PET-OMAD-S+D3(BJ) (machine-learned potential) predicts that orthorhombic ordered AlP0.75As0.25 [Amm2, no. 38] (ε = +2.4% along [010], all other strain components zero) has an energy relative to the unstrained cell of 5.086 meV/atom and a uniaxial stress, positive in tension of 3.309 GPa.
PET-OMat-S (machine-learned potential) predicts that ScAlO3 [C2/m] (+0.75% biaxial strain in the (001) plane) has an energy relative to the unstrained cell of 1.196 meV/atom and a mean in-plane stress, positive in tension of 2.406 GPa.
DFT-PBE predicts that antifluorite Na2S [Fm-3m] (-0.5% biaxial strain in the (001) plane) has an energy relative to the unstrained cell of 0.394 meV/atom and a mean in-plane stress, positive in tension of -0.308 GPa.
SevenNet-l3i5 (machine-learned potential) predicts that orthorhombic ordered Sn0.25Si0.75 [Fmm2, no. 42] (-0.75% equibiaxial strain in (010)) has an energy relative to the unstrained cell of 0.978 meV/atom and a mean in-plane stress, positive in tension of -0.844 GPa.
DFT-PBEsol gives trigonal ordered Ge0.625Si0.375 [P3m1, no. 156] (uniaxial strain ε = -1.6% along [11-20]) an energy relative to the unstrained cell of 2.574 meV/atom and a uniaxial stress, positive in tension of -2.302 GPa.
RPBE predicts that HfZr3N4 [P4/mmm] (+2.4% biaxial strain in the (001) plane, other dimensions held) (remark: doubtful: it includes the strain energy of another functional's geometry) has an energy relative to the unstrained cell of 7.967 meV/atom.
RPBE predicts that Zn2SSe [P3m1] (+2% biaxial strain in the (0001) plane) has an energy relative to the unstrained cell of 6.212 meV/atom and a mean in-plane stress, positive in tension of 2.186 GPa.
DFT-PBEsol predicts that Ga7P4As3 [R3] (-0.5% biaxial strain in the (0001) plane) has an energy relative to the unstrained cell of 0.579 meV/atom and a mean in-plane stress, positive in tension of -0.899 GPa.
AM05 gives cuprite Cu2O (+1.2% equibiaxial strain in (001)) an energy relative to the unstrained cell of 0.449 meV/atom and a mean in-plane stress, positive in tension of 0.343 GPa.
DFT-PBE gives orthorhombic PbSSeSn [Pmm2, no. 25] ([100]–[010] shear strain: +1.2%) an energy relative to the unstrained cell of 0.213 meV/atom and a shear stress of 0.201 GPa.
DFT (LDA) gives orthorhombic AlAsGaP [Pmm2, no. 25] (+1% equibiaxial strain in (001)) an energy relative to the unstrained cell of 1.643 meV/atom and a mean in-plane stress, positive in tension of 1.217 GPa.
PET-OMat-S (machine-learned potential) predicts that cubic GdBi intermetallic [Fm-3m, no. 225] (+0.8% equibiaxial strain in (111)) has an energy relative to the unstrained cell of 0.652 meV/atom and a mean in-plane stress, positive in tension of 0.422 GPa.
SevenNet-0 (machine-learned potential) predicts that orthorhombic strontium hafnium titanium oxide Sr2HfTiO6 [Amm2, no. 38] (-2.4% equibiaxial strain in (010)) has an energy relative to the unstrained cell of 14.07 meV/atom and a mean in-plane stress, positive in tension of -7.291 GPa.
PET-MAD-S 1.6 (machine-learned potential) predicts that orthorhombic HfZrW2Mo2 intermetallic [Imm2, no. 44] (+0.75% equibiaxial strain in (001)) has an energy relative to the unstrained cell of 1.635 meV/atom and a mean in-plane stress, positive in tension of 1.914 GPa.
SevenNet-l3i5+D3(BJ) (machine-learned potential) gives NaMnO2 [P2/c] (-1.6% biaxial strain in the (010) plane) an energy relative to the unstrained cell of 4.030 meV/atom and a mean in-plane stress, positive in tension of -3.710 GPa.
PET-MAD-S 1.6+D3(BJ) (machine-learned potential) predicts that 10H-SZn (uniaxial strain ε = -1% along [11-20]) has an energy relative to the unstrained cell of 0.634 meV/atom and a uniaxial stress, positive in tension of -1.017 GPa.